First-principles data

Q: What does DFT (r2SCAN) give for Pb₅SSe₃Te in I4mm, No. 107 (-1.5% uniaxial strain along [001])?
A: The volume is 30.0 Å³/atom.

Task: estimate the hybrid DFT (HSE06) result for yttrium zirconium nitride (YZr₂N₃) in I4/mmm, No. 139 (-0.5% biaxial strain in the (001) plane) (remark: without LO-TO splitting).
Answer: top optical phonon 513 cm-1

Q: What does PET-OMat-S (machine-learned potential) give for indium gallium aluminum antimonide (InGa₂AlSb₄) in I4̄, No. 82?
A: The bulk modulus is 44 GPa.

Task: estimate the Stillinger-Weber (force field) result for CdZnSSe in P3m1, No. 156.
Answer: volume 23.8 Å³/atom

Q: What does hybrid DFT (HSE06) give for InAlSb2 in P3m1 (-2.25% biaxial strain in the (0001) plane, other dimensions held)?
A: The calculated band gap is 1.19 eV.

Task: estimate the MACE-MPA-0 (machine-learned potential) result for kesterite-type Cu₂ZnGeTe₄ (-0.5% biaxial strain in the (001) plane) (remark: without LO-TO splitting).
Answer: top optical phonon 189 cm-1

Q: What does DFT (r2SCAN) give for hexagonal MoP (+0.75% shear strain between [11-20] and [1-100])?
A: The phonon-limited resistivity at 300 K is 11.1 μΩ cm.

Task: estimate the hybrid DFT (HSE06) result for zirconium cobalt nickel silicide (Zr₃CoNi₂Si₃) in P6̄2m, No. 189.
Answer: density of states within about 0.2 eV of the Fermi level 0.455 states/eV per atom